Computed values

| Formula | Case | Functional | Remark | Result |
|---|---|---|---|---|
| amorphous In-Ga-Zn oxide (In:Ga:Zn = 3:1:1) | In atom (bonded to 5 O at 2.07 to 2.20 Å), defect-free, quenched sample 1 | HSE06 on r2SCAN geometries | such values missed their lab check, which had only other elements; a learned potential made the glass | quadrupole coupling C_Q of ¹¹⁵In 209 MHz |
| amorphous ternary oxide containing indium and gallium in a mole ratio of 1 to 1 | In atom (bonded to 6 O at 2.10 to 2.31 Å), defect-free, melt-quenched sample 2 | r2SCAN with semicore states | such values missed their lab check, which had only other elements; a learned potential made the glass | quadrupole coupling C_Q of ¹¹⁵In 230 MHz |
| amorphous In2O3 | In atom (bonded to 6 O; 3.75 Å from the defect) at interstitial H (charge +1; as a hydroxyl; nearest metals In at 2.6 Å, In at 2.6 Å, In at 2.7 Å, In at 3.1 Å and In at 3.3 Å) | HSE06 on r2SCAN geometries | such values missed their lab check, which had only other elements; a learned potential made the glass | quadrupole coupling C_Q of ¹¹⁵In -249 MHz |
| non-crystalline In–Ga–Zn oxide with [In]:[Ga]:[Zn] = 2:2:1 | In atom (bonded to 6 O; to 5 O without the defect; 2.92 Å from the defect) at interstitial H (charge -1; as a hydroxyl; nearest metals Ga at 2.7 Å, Zn at 2.7 Å, In at 2.9 Å, In at 2.9 Å and In at 3.1 Å) | r²SCAN | such values missed their lab check, which had only other elements; a learned potential made the glass; metals trap two of the electrons, and in HSE06 such forms are almost never as stable as charge +1 | quadrupole coupling C_Q of ¹¹⁵In -233 MHz; field-gradient asymmetry η 0.60 |
| amorphous In-Ga-Zn oxide (In:Ga:Zn = 3:1:2) | In atom (bonded to 6 O at 2.08 to 2.56 Å), defect-free, quenched sample 4 | LAK on r2SCAN geometries | such values missed their lab check, which had only other elements; a learned potential made the glass | quadrupole coupling C_Q of ¹¹⁵In -195 MHz |
| am-InGaZnO4 | In atom (with a share of the trapped electrons; neighbours O at 2.16, 2.16, 2.21 and 2.28 Å; nearest metal In at 3.07 Å; 2.03 Å from the defect) at an O vacancy (charge 0; the missing O was bonded to 3 In and 1 Ga; nearest metals In at 1.8 Å, In at 2.0 Å, In at 2.2 Å, Ga at 2.4 Å and Ga at 3.3 Å) | LAK on r2SCAN geometries | such values missed their lab check, which had only other elements; a learned potential made the glass; the sign means little, as η is near 1 | quadrupole coupling C_Q of ¹¹⁵In 219 MHz; field-gradient asymmetry η 0.95 |
| non-crystalline In–Ga–Zn oxide with [In]:[Ga]:[Zn] = 3:2:1 | In atom (bonded to 5 O at 2.06 to 2.30 Å), defect-free, melt-quenched sample 2 | HSE06 on r2SCAN geometries | such values missed their lab check, which had only other elements; a learned potential made the glass | quadrupole coupling C_Q of ¹¹⁵In 359 MHz |
| non-crystalline In–Ga–Zn oxide with [In]:[Ga]:[Zn] = 10:1:1 | In atom (neighbours O at 2.01, 2.09, 2.09, 2.41 and 2.41 Å; nearest metal In at 3.14 Å; 2.48 Å from the defect) at an O vacancy (charge +2; the missing O was bonded to 2 In, 1 Ga and 1 Zn; nearest metals Zn at 1.9 Å, In at 2.3 Å, In at 2.5 Å, Ga at 2.5 Å and Ga at 3.6 Å) | LAK on r2SCAN geometries | such values missed their lab check, which had only other elements; a learned potential made the glass | quadrupole coupling C_Q of ¹¹⁵In -382 MHz; field-gradient asymmetry η 0.61 |
| non-crystalline In–Ga–Zn oxide with [In]:[Ga]:[Zn] = 4:2:3 | In atom (bonded to 5 O; 3.20 Å from the defect) at interstitial H (charge -1; as H on metal; nearest metals In at 1.9 Å, In at 1.9 Å, Ga at 2.8 Å, Ga at 2.9 Å and In at 3.2 Å) | r²SCAN | such values missed their lab check, which had only other elements; a learned potential made the glass; usually not the lowest form at this charge | quadrupole coupling C_Q of ¹¹⁵In 200 MHz; field-gradient asymmetry η 0.77 |
| non-crystalline In–Ga–Zn oxide with [In]:[Ga]:[Zn] = 5:1:6 | In atom (bonded to 5 O; 3.00 Å from the defect) at interstitial H (charge +1; as a hydroxyl; nearest metals Zn at 2.5 Å, Zn at 2.6 Å, In at 2.7 Å, In at 3.0 Å and Zn at 3.3 Å) | r²SCAN | such values missed their lab check, which had only other elements; a learned potential made the glass | quadrupole coupling C_Q of ¹¹⁵In 360 MHz; field-gradient asymmetry η 0.75 |
| amorphous In-Ga-Zn oxide (In:Ga:Zn = 2:1:1) | In atom (with a share of the trapped electrons; neighbours O at 2.05, 2.12 and 2.16 Å; nearest metal Ga at 2.69 Å; 1.92 Å from the defect) at an O vacancy (charge 0; the missing O was bonded to 1 In, 1 Ga and 1 Zn; nearest metals Ga at 1.5 Å, In at 1.9 Å, Zn at 2.5 Å, Ga at 3.4 Å and Zn at 3.5 Å) | r²SCAN | such values missed their lab check, which had only other elements; a learned potential made the glass; the sign means little, as η is near 1 | quadrupole coupling C_Q of ¹¹⁵In 189 MHz; field-gradient asymmetry η 0.97 |
| amorphous ternary oxide containing indium and zinc in a mole ratio of 1 to 1 | In atom (bonded to 5 O; 3.13 Å from the defect) at an O vacancy holding two H (charge +2; as one H on metal and a hydroxyl; the missing O was bonded to 3 In and 1 Zn; nearest metals Zn at 1.9 Å, In at 2.2 Å, In at 2.2 Å, In at 2.7 Å and Zn at 3.3 Å) | r²SCAN | such values missed their lab check, which had only other elements; a learned potential made the glass; the structure isn't a minimum in HSE06 | quadrupole coupling C_Q of ¹¹⁵In -305 MHz; field-gradient asymmetry η 0.14 |